Calculated properties

BN (F-43m, no. 216), Cr$_{\mathrm{B}}$, defect density 1e20 cm-3, +1 charge state, 2 unpaired spins, electron-phonon scattering not included; PBEsol (partly with r²SCAN force constants) + T-matrix and Boltzmann transport (remark: the same calculation in r2SCAN missed its lab check on dopants that give free carriers; the defect's scattering is probably a little low; leaves out scattering by the defect's spin or reorientation; from a small supercell, whose images affect the defect strongly); reduction in lattice thermal conductivity at room temperature 58 %; 300 K thermal resistivity rise due to defects 1.6 m K/kW
ZnInGaO$_4$ (R3m, no. 160), As$_{\mathrm{Ga}}$, ordered structure, neutral defects, concentration 1 × 10²⁰ cm⁻³, directionally averaged; HSE06 (partly with r²SCAN force constants) + T-matrix and Boltzmann transport (remark: the same calculation in r2SCAN missed its lab check; the real, disordered material conducts heat much less well; probably a little high, from the phonon mesh); reduction in lattice thermal conductivity at room temperature 32 %; 300 K thermal resistivity rise due to defects 18 m K/kW